Computed values

Formula, Symmetry, System, Method, Result
MoPtSe₂Te₂, "P-3m1, #164", -, rVV10, lowest optical phonon at the zone centre (negative if imaginary) 25.79 cm⁻¹
Co₅Ni₂Si₂Ge₂, "P3m1, #156", uniaxial strain ε = +1% along [11-20], DFT (PBEsol), volume 11.4 Å³/atom
Pt2RhAl3, P4/mmm, -, DFT (PBEsol), calculated band gap 0.00 eV
Na2InGaSe4, I-4, -, DFT (PBEsol), bulk modulus 26 GPa
ScAl₂Ga₂N₅, "Imm2, #44", -, DFT (PBEsol), mean electron mass 0.29 m_e
TiWN₂, "P3m1, #156", "uniaxially strained by +1.6% along [1-100], zero transverse strain", DFT (PBEsol), mean distance to the nearest neighbour 1.950 Å; shortest distance from W to its first shell of neighbours 1.940 Å; longest distance from W to its first shell of neighbours 2.094 Å
Sr2SnPtO6, Fm-3m, -, hybrid DFT (HSE06), onset of strong absorption (10 per μm) 3.956 eV; reflectance at 589 nm 14.34 %; refractive index at 589 nm 2.219; extinction coefficient at 589 nm 0.002; refractive index at 193 nm 2.383; extinction coefficient at 193 nm 1.147
K₂In, "P6/mmm, #191", -, DFT (PBEsol), energy of formation 0.07 eV/atom
Ag₂FeCuAs₂O₈, "P-4, #81", -, DFT (LDA), net moment 0.31 μB/atom
MgSnO₃, "P4mm, #99", -, DFT (r2SCAN), volume 13.7 Å³/atom
Na₂SnBrI₃, "I4mm, #107", at 3 gigapascals, hybrid DFT (HSE06), calculated band gap 0.71 eV
CaPd₂SiP, "I4mm, #107", -, DFT (r2SCAN), energy of formation -0.91 eV/atom